{"compound": "Al6 Cu1 Ni1 Pt2 (11-20) surface", "space_group": "P3m1", "system": "slab thickness = 4.1 Å", "method": "MACE-MPA-0 (machine-learned potential)", "surface energy γ [J/m2]": 1.27}
{"compound": "Ag1 Sr5 Zn4 (101) surface", "space_group": "P4/mmm", "system": "slab thickness = 3.7 Å", "method": "SevenNet-l3i5 (machine-learned potential)", "surface energy γ [J/m2]": 0.44}
{"compound": "Bi2 Ca1 Sn2 (001) surface", "space_group": "Cmcm", "system": "slab thickness = 9.2 Å", "method": "LDA", "remark": "doubtful: it includes the strain energy of another functional's geometry", "surface energy γ [J/m2]": 0.59}
{"compound": "Li1 S2 Y1 (101) surface", "space_group": "I4_1/amd", "system": "slab thickness = 9.7 Å", "method": "WC", "remark": "doubtful: it includes the strain energy of another functional's geometry", "surface energy γ [J/m2]": 0.61}